Simulation summary

- low-density amorphous InGaZnO4 (5.24 g/cm³), O atom (bonded to 2 Ga and 2 Zn; 2.83 Å from the defect) at an O vacancy holding two H (charge 0; as two H on metals; the missing O was bonded to 2 Ga and 1 Zn; nearest metals Zn at 1.7 Å, Ga at 2.0 Å, Ga at 2.7 Å, Zn at 2.8 Å and Zn at 3.5 Å): LAK on r2SCAN geometries (remark: such values missed their lab check; a learned potential made the glass; includes a lasting rearrangement of the glass) ¹⁷O quadrupolar coupling constant C_Q 2.32 MHz